DFT results

(100) tetragonal HoPd2Si2 surface (I4/mmm), 4.1 Å thick by DFT (PBEsol) -> magnetic moment per atom 0.70 μB per atom
Br$_{3}$Pu (No. 63), freestanding sheet, 2 layers by rVV10+SOC -> magnetic moment per atom 1.18 μB per atom
GeNi$_{5}$ (110) surface (No. 67), 6.0 Å film by BEEF-vdW -> magnetic moment per atom 0.25 μB per atom
PdNi7 (R-3m), (11-20) surface, 6.3 Å film by DFT (r2SCAN) -> magnetic moment per atom 0.73 μB per atom